Simulation summary

transition-state theory on PBEsol predicts that a single Al adatom on Ru(10-10) (remark: the same calculation in r2SCAN+rVV10 missed its lab check on barriers) has a per-path rate constant for hopping in the direction with the second-lowest barrier at 25 °C of 1.6e-06 s⁻¹, a per-path rate constant for hopping in the direction with the second-lowest barrier at 100 °C of 0.0079 s⁻¹, a per-path rate constant for hopping in the direction with the second-lowest barrier at 250 °C of 130 s⁻¹ and a per-path rate constant for hopping in the direction with the second-lowest barrier at 400 °C of 29000 s⁻¹.

r2SCAN-D4//ωB97X-D3(BJ) predicts that the gas-phase dissociative ionization e⁻ + Co(acac)(C2H4) → Co(acac) + C2H4⁺ + 2 e⁻ (acac: acetylacetonato) (remark: not checked against measurements) has a thermochemical threshold E<sub>th</sub>(0 K) of 12.18 eV.

r2SCAN on HSE06 geometries predicts that a nearest-neighbor Mg<sub>Hf</sub>–Ta<sub>Hf</sub> pair in o-HfO<sub>2</sub> (Pca2<sub>1</sub>) (charge -2, spin 1/2, about C1 symmetry, nucleus: O with 2 Hf at 2.04 to 2.11 Å and 1 Ta at 2.13 Å, 2.13 Å from the atom with the most spin) (remark: the electron may be partly the host's own; in a test radical the isotropic part was over 25% off the all-electron value) has an isotropic hyperfine parameter a for ¹⁷O of -7.10 MHz and a ¹⁷O anisotropic HFCC A<sub>aniso</sub> (A∥ = A<sub>iso</sub> + 2A_aniso) of -3.41 MHz.

PBEsol + Kubo-Greenwood gives niobium atoms randomly occupying rhodium lattice sites in Rh (Fm-3m) (2.9 defects per 100 lattice sites, static lattice, directionally averaged) a residual resistivity ρ<sub>0</sub> of 7.4 μΩ-cm and a specific residual resistivity of the defects ρ<sub>0</sub>/c of 2.6 μΩ cm per % of sites.